trigonal NiPtSr6 (P-31c, trigonal), Pd replacing Pt (Pd_Pt), 1 in 4 | DFT (PBEsol) | energy of substitution 0.65 eV
rhombohedral Bi3Se4 (R-3m, rhombohedral), Zr replacing Bi (Zr_Bi) (site 2 of 2), 1 in 12 | HSE06+D3(BJ) | energy of substitution -1.73 eV
monoclinic AlRu2Sc8 (Cm, monoclinic), W replacing Sc (W_Sc) (5-fold site), 1 in 24 | DFT (PBEsol) | energy of substitution 1.82 eV
orthorhombic ZnPd2Pt5 (Pbam, orthorhombic), Fe replacing Pd (Fe_Pd), 1 in 8 | MACE-MPA-0 (machine-learned potential) | energy of substitution -0.51 eV